{"formula": "bare α-quartz SiO2(0001), closed by siloxane bridges", "case": "reaction NH3 → NH2* + H* (dissociative adsorption), 1.44 nm² cell", "xc": "r2SCAN+rVV10", "remark": "another bond may react more easily; may be largely strain", "ZPE(product) − ZPE(separated reactants) [eV]": 0.14}